Computed values

When the (10-10) surface of MgYZn [P-62m] (19.3 Å film) is calculated with PBEsol, the surface energy is 1.34 J/m².